compound, symmetry, case, functional, remark, result
PbGe₂SSeTe, I4mm, -, r²SCAN, -, lowest optical phonon at the zone centre (negative if imaginary) -115.1 cm⁻¹
ordered Mg₀.₂Cd₀.₄Hg₀.₄Se, Imm2, -, GGA-PBEsol, -, lowest optical phonon at the zone centre (negative if imaginary) 20.02 cm⁻¹; mean lattice thermal conductivity at 300 K with a single isotope of each element 1.321 W/(m K)
W₂PtPd₃, Pmm2, -, PET-MAD-S 1.6 (machine-learned potential), -, lowest optical phonon at the zone centre (negative if imaginary) 65.98 cm⁻¹
ordered In₀.₂Ga₀.₈As₀.₄Sb₀.₆, Imm2, under biaxial strain of +1% in the (001) plane, r²SCAN, -, lowest optical phonon at the zone centre (negative if imaginary) 44.75 cm⁻¹
Rb₂ZnF₆, Fm3̄m, -, HSE06, "doubtful: the run may have ended in a false, metastable or unconverged electronic or spin state", lowest optical phonon at the zone centre (negative if imaginary) -348.0 cm⁻¹
SrLaAg₂Ga₂, P3̄m1, -, HSE06, doubtful: it relaxed to a cell whose proportions differ from the given one's by over 8%, lowest optical phonon at the zone centre (negative if imaginary) 72.64 cm⁻¹
SrCaZrPbO₆, R3, -, r²SCAN, -, lowest optical phonon at the zone centre (negative if imaginary) 103.9 cm⁻¹; mean electronic relative permittivity 4.544; long-wavelength refractive index (mean over directions) 2.132; birefringence (extraordinary less ordinary index) -0.042
H4SnN2F2, C2/m, -, rVV10, -, lowest optical phonon at the zone centre (negative if imaginary) 114.5 cm⁻¹
Al3B3As4Sb2, P3m1, +0.75% biaxial strain in the (0001) plane, r²SCAN, -, lowest optical phonon at the zone centre (negative if imaginary) 44.12 cm⁻¹
AgCuZn₄, P4/mmm, -, r²SCAN, -, lowest optical phonon at the zone centre (negative if imaginary) 91.96 cm⁻¹
Mn₂FeGa, F4̄3m, -, r²SCAN, doubtful, lowest optical phonon at the zone centre (negative if imaginary) 191.9 cm⁻¹
La₃AuS₆, P1̄, -, HSE06, -, lowest optical phonon at the zone centre (negative if imaginary) 29.57 cm⁻¹
ScRh3B2, P6/mmm, +4.5% shear strain between [0001] and [1-100], GGA-PBEsol, -, lowest optical phonon at the zone centre (negative if imaginary) -26.65 cm⁻¹
NaSbSe₂, R3̄m, under biaxial strain of -1.5% in the (112̄0) plane, PET-OMat-S (machine-learned potential), -, lowest optical phonon at the zone centre (negative if imaginary) 58.45 cm⁻¹
CsZnSb, P6₃/mmc, -, r²SCAN, -, lowest optical phonon at the zone centre (negative if imaginary) 35.24 cm⁻¹; mean lattice thermal conductivity at 300 K 2.323 W/(m K); lattice thermal conductivity across the c axis at 300 K 2.855 W/(m K); mean lattice thermal conductivity at 300 K with a single isotope of each element 2.364 W/(m K)
Os₂N, P6₃/mmc, -, HSEsol, -, lowest optical phonon at the zone centre (negative if imaginary) 36.47 cm⁻¹
RbMgN₃O₆, R3, -, r2SCAN+D3(BJ)-ATM, -, lowest optical phonon at the zone centre (negative if imaginary) 84.87 cm⁻¹; mean electronic relative permittivity 2.673; long-wavelength refractive index (mean over directions) 1.635; birefringence (extraordinary less ordinary index) -0.023
NiMoF₆, R3̄, -, LDA, doubtful: it relaxed to a cell whose proportions differ from the given one's by over 8%, lowest optical phonon at the zone centre (negative if imaginary) 156.6 cm⁻¹
In₄As₃Bi, Amm2, -, GGA-PBEsol, -, lowest optical phonon at the zone centre (negative if imaginary) 20.01 cm⁻¹
CaLaAuZn, F4̄3m, -, GGA-PBEsol, -, lowest optical phonon at the zone centre (negative if imaginary) 62.46 cm⁻¹; electron-phonon coupling constant λ 0.448; electrons' mean free path at 300 K 5.660 nm
Cu₂CdSiSe₄, Pmn2₁, uniaxial strain ε = +3% along [010], r²SCAN, -, lowest optical phonon at the zone centre (negative if imaginary) 41.54 cm⁻¹
MgBi₂O₆, P3̄1m, -, r²SCAN, -, lowest optical phonon at the zone centre (negative if imaginary) 49.11 cm⁻¹
MgIn₂GeN₄, I4̄2m, -, PET-OMat-S (machine-learned potential), -, lowest optical phonon at the zone centre (negative if imaginary) 133.5 cm⁻¹
Ag₂CdZrS₄, I4̄2m, under biaxial strain of -1% in the (100) plane, PET-MAD-S 1.6 (machine-learned potential), -, lowest optical phonon at the zone centre (negative if imaginary) 36.49 cm⁻¹